Formula & Space group & Case & Functional & Remark & Defect formation enthalpy ΔH$_f$ [eV] \\
\hline
Ba3Pt7Cu2 & R-3m & neutral Cu vacancy, 36-atom cell, from the pure elements & PBEsol & - & 0.9 \\
MgIn2GeO6 & R3 & neutral In vacancy (site 2 of 2), 40-atom cell, from the pure elements & r²SCAN & - & 9.3 \\
Nb3V4Sn2 & P-3m1 & neutral V vacancy (next to 1 V), 36-atom cell, from the pure elements & SevenNet-0 (machine-learned potential) & - & 1.1 \\
RbTbS$_2$ & R-3m, No. 166 & neutral Rb vacancy ($\mathrm{V_{Rb}}$), 28-atom cell, from the pure elements & PBEsol & - & 2.2 \\
W$_2$TiMoTe$_8$ & Pmm2, No. 25 & neutral Ti-on-Te antisite ($\mathrm{Ti_{Te}}$) (next to 1 Mo and 2 W), 24-atom cell, from the pure elements & rev-vdW-DF2 & doubtful: it includes the strain energy of another functional's geometry & 2.0 \\
CaGa$_2$O$_4$ & Fd-3m, No. 227 & neutral H interstitial ($\mathrm{H_{i}}$), 28-atom cell, from the pure elements & r²SCAN+D3(BJ) & doubtful: the cells may differ in a second way, such as a distortion that only some of them made, so their differences needn't come from the stated change & 2.0 \\
ordered Sr$_{0.25}$Ca$_{0.75}$Mg & P4/mmm, No. 123 & neutral Ca-on-Sr antisite ($\mathrm{Ca_{Sr}}$), 32-atom cell, from the pure elements & r²SCAN & - & -0.1 \\
ZrNi$_{12}$ & I4/mmm, No. 139 & neutral Zr-on-Ni antisite ($\mathrm{Zr_{Ni}}$) (10-fold site), 26-atom cell, Zr-rich & PBEsol & - & 0.2 \\
CsCu2Cl2I & P21/m & neutral I interstitial, 24-atom cell, from the pure elements & HSE06 & doubtful: it includes the strain energy of another functional's geometry & 2.1 \\
Rh$_3$CuAl$_4$ & Pmmm, No. 47 & neutral Al vacancy ($\mathrm{V_{Al}}$) (next to 4 Cu and 4 Rh), 32-atom cell, from the pure elements & r²SCAN+D3(BJ)-ATM & - & 2.3 \\
InGa2PAs2 & Cm & neutral Ga vacancy (next to 2 As and 2 P), 36-atom cell, from the pure elements & MACE-MPA-0 (machine-learned potential) & - & 2.4 \\
LiLuNiSn & F-43m, No. 216 & neutral Li vacancy ($\mathrm{V_{Li}}$), 32-atom cell, from the pure elements & r²SCAN & - & 0.2 \\
GaAl$_5$N$_6$ & Amm2, No. 38 & neutral N vacancy ($\mathrm{V_{N}}$) (site 5 of 6), 48-atom cell, from the pure elements & PBEsol & - & 5.5 \\
Y$_5$Ga$_2$Sn & Fmmm, No. 69 & neutral Y vacancy ($\mathrm{V_{Y}}$) (14-fold site), 32-atom cell, from the pure elements & HSE06 & doubtful: it includes the strain energy of another functional's geometry & 1.5 \\
α-WP$_2$ & - & neutral Cu interstitial ($\mathrm{Cu_{i}}$), 36-atom cell, P-rich & mBEEF & doubtful: it includes the strain energy of another functional's geometry & 2.1 \\
NpAsSe & P4/nmm & neutral Np vacancy, 24-atom cell, from the pure elements & PBEsol & doubtful & 2.7 \\